DFT results

DFT-PBEsol predicts that a neutral Nb-on-Ti antisite in TiNb2TaC4 in P2/m (32-atom cell, from the pure elements) has a formation enthalpy of 0.79 eV. DFT (LDA) gives a neutral Li interstitial in BN in P-6m2 (48-atom cell, B-rich) (remark: doubtful: it includes the strain energy of another functional's geometry) a formation enthalpy of 1.67 eV. PET-OMAD-S (machine-learned potential) predicts that the point defect B_i^0 in WMoN2 in P3m1 (36-atom supercell, elemental reference states) has a formation enthalpy of -0.09 eV. DFT-PBEsol predicts that the point defect Sn_Ni^0 in Zr2PdNiSn2 in R3m (24-atom supercell, elemental reference states) has a formation enthalpy of 4.15 eV. DFT-PBE gives the point defect V_Nb^0 in NbWS4 in P-6m2 (24-atom supercell, elemental reference states) (remark: doubtful: it includes the strain energy of another functional's geometry) a formation enthalpy of 5.36 eV. MACE-MPA-0 (machine-learned potential) predicts that a neutral As vacancy (site 2 of 6) in Ga5AlAs6 in P3m1 (36-atom cell, from the pure elements) has a formation enthalpy of 2.87 eV. DFT-PBEsol gives a neutral Mo vacancy (site 1 of 2) in W3Mo2N5 in Cm (30-atom cell, from the pure elements) a formation enthalpy of -1.10 eV. DFT (r2SCAN) gives a neutral C vacancy (site 5 of 5) in W4MoC5 in Cm (30-atom cell, from the pure elements) a formation enthalpy of 2.79 eV. PET-MAD-S 1.6 (machine-learned potential) gives the point defect Li_Hg^0 in Hg3Li in P6_3/mmc (24-atom cell, Li-rich growth conditions) a formation enthalpy of -0.88 eV. SevenNet-0 (machine-learned potential) gives the point defect Zr_Co^0 (site 1 of 2) in Zr6Co7Al16 in Fm-3m (29-atom supercell, elemental reference states) a formation enthalpy of 2.03 eV. MACE-MPA-0 (machine-learned potential) predicts that the point defect V_O^0 in rutile-type SiO2 (24-atom cell, O-rich growth conditions) has a formation enthalpy of 7.53 eV. PET-MAD-S 1.6 (machine-learned potential) predicts that the point defect Te_Sn^0 in a sheet of SnSb2Te4 (28-atom supercell, elemental reference states) has a formation enthalpy of 1.27 eV. DFT (r2SCAN) predicts that a neutral Lu interstitial in LuIn2GaO6 in R3 (40-atom cell, from the pure elements) has a formation enthalpy of 1.84 eV. r2SCAN+rVV10 gives the point defect V_Hf^0 (site 2 of 2) in Hf2ZrSnO8 in Pmmm (24-atom supercell, elemental reference states) (remark: doubtful: it includes the strain energy of another functional's geometry) a formation enthalpy of 19.19 eV. DFT (LDA) gives the point defect V_Sb^0 (5-fold site) in BiSbS3 in Cm (30-atom supercell, elemental reference states) (remark: doubtful: it includes the strain energy of another functional's geometry) a formation enthalpy of 1.94 eV. DFT-PBEsol gives the point defect V_O^0 (site 2 of 2) in SnSiO4 in C222_1 (24-atom supercell, elemental reference states) a formation enthalpy of 3.45 eV. DFT-PBE predicts that the point defect V_Nb^0 in TaNbP2 in Imm2 (36-atom supercell, elemental reference states) (remark: doubtful: it includes the strain energy of another functional's geometry) has a formation enthalpy of 4.40 eV. DFT-PBE gives a neutral H interstitial in Ba4Ti2PtO10 in Cmce (34-atom cell, from the pure elements) (remark: doubtful: it includes the strain energy of another functional's geometry) a formation enthalpy of 0.68 eV. DFT-PBE predicts that the point defect Co_Ni^0 in CoPtNi in P3m1 (27-atom supercell, elemental reference states) has a formation enthalpy of -0.04 eV. r2SCAN+D3(BJ) predicts that the point defect V_Sn^0 in HfZrSnSe6 in P3m1 (36-atom supercell, elemental reference states) has a formation enthalpy of 4.91 eV. PET-OMat-S (machine-learned potential) gives the point defect V_Si^0 (next to 1 Ge, 1 Si and 4 Ti) in HfTiSi3Ge in Cm (24-atom supercell, elemental reference states) a formation enthalpy of 0.62 eV. vdW-DF-cx predicts that a neutral Se-on-W antisite in TaWSe4 in P-6m2 (24-atom cell, from the pure elements) (remark: doubtful: it includes the strain energy of another functional's geometry) has a formation enthalpy of 4.20 eV. DFT-PBE predicts that the point defect Cu_i^0 in HfC in P6_3/mmc (32-atom cell, C-rich growth conditions) (remark: doubtful) has a formation enthalpy of 1.89 eV. DFT (r2SCAN) predicts that a neutral Nb vacancy in Nb6BiSb in Pm-3 (32-atom cell, from the pure elements) has a formation enthalpy of 2.37 eV.